[DFT (PBE)] ordered Hf0.5Zr0.5 [P-6m2]: density of states within about 0.4 eV of the Fermi level = 0.940 states/eV per atom
[HSE06@PBE] Ga6 Se5 Te1 [Cm], 2D sheet, 2L (remark: doubtful): ionization potential = 5.57 eV
[DFT (PBEsol)] (111) Ru3 Ta1 surface [Pm-3m], t_film = 6.7 Å: surface energy = 2.70 J/m2
[DFT (PBE)] (001) ordered Zr0.5Ti0.5O2 surface [P2/c], t_film = 10.2 Å: electron affinity = 3.60 eV
[rev-vdW-DF2] O2 Pb1 Sn1 [P21/m]: mean spacing of the layers = 4.975 Å
[r2SCAN meta-GGA] minrecordite CaZnC2O6: lattice constant a = 4.812 Å, lattice constant c = 16.01 Å [experimental value: a = 4.818, c = 16.029 Å (minrecordite)]
[DFT (PBEsol)] (100) ordered Ge0.5Si0.5O2 surface [Pmn21], t_film = 4.2 Å: surface energy = 2.31 J/m2
[DFT (PBEsol)] rutile stannic oxide, neutral V(O), 24-atom cell, Sn-rich growth conditions: formation energy = 1.48 eV
[optB88-vdW] zirconium nitride iodide [R-3m], 2D sheet, layer number N = 1: cleavage energy = 0.32 J/m2
[r2SCAN meta-GGA] C2 Hf3 N4 Ti3 [Cm], neutral V(Ti) (next to 3 C and 3 N), 36-atom simulation cell: density of states within about 0.4 eV of the Fermi level = 0.242 states/eV per atom
[PET-OMAD-S (machine-learned potential)] anhydrite (calcium sulphate), (100) surface, t_film = 7.0 Å: surface energy = 0.27 J/m2
[optB88-vdW] zinc-blende SnC [F-43m]: computed band gap = 0.60 eV
[DFT (PBEsol)] vanadium dioxide(R), neutral Li(i), 24-atom simulation cell: density of states within about 0.4 eV of the Fermi level = 0.491 states/eV per atom, spin polarisation near the Fermi level = 70.78 %, net spin moment of the cell = 8.943 μB, largest spin moment on one atom = 0.924 μB
[PET-OMat-S (machine-learned potential)] Cu1 Rb5 Se3 [P31m], Sb(Se), site fraction 1/9: substitution energy = 2.16 eV
[DFT-LDA] Ga1 In1 Se1 Te1 [R3m], 2D sheet, 3L (remark: doubtful): electron affinity = 4.79 eV
[DFT (PBEsol)] Au4 In7 Sb1 [Amm2], neutral V(In) (site 2 of 5), 24-site supercell, all Δμ = 0 relative to the elemental phases: formation energy = 0.95 eV